Calculated properties

Σ5 (110)/(7-10)[001] asymmetric tilt grain boundary in rock-salt TiN / r²SCAN (remark: not checked against measurements) / GB energy: 2.018 J m-2 / interface excess volume per area: 0.86 Å
the Σ35 (513)[11-2] symmetric tilt grain boundary in fcc Au / RPBE (remark: the same calculation in r2SCAN missed its lab check) / GB energy: 0.320 J m-2